DFT results

bare α-Al2O3(0001), surface Al atom (bonded to 3 O, and to O of the adsorbate; 0.5 Å above the adsorbate-free surface's top heavy atom) beside intact adsorbed CF3COOH, coverage 0.73 per nm² by PBEsol ΔSCF on r2SCAN+rVV10 geometries (remark: its lab check passed, but had no case like this; at best metastable, as a reacted form is lower; a bond of the surface opens) => core-level Al 2p3/2 binding-energy shift (relative to the substrate's own line) 0.08 eV